* HfZrTiN3 in P3m1, (0001) biaxial strain, ε = +1.5%: PBEsol V/N 11.0 Å³/atom
* Na4SrCS in P-6m2: optB88-vdW (remark: doubtful: it includes the strain energy of another functional's geometry) ΔE_f -0.05 eV/atom
* ordered Ba1.5Sr1.5MnN3 in P-6: PET-OMat-S (machine-learned potential) lowest optical phonon frequency at Γ (imaginary shown as negative) 72.03 cm⁻¹
* Lu in P63/mmc, -2.25% uniaxial strain along [0001], other dimensions held: PBEsol D(E) averaged from about 0.2 eV below to about 0.2 eV above E_F 1.634 states/eV per atom, avg. Fermi velocity v_F 3.164 10⁵ m/s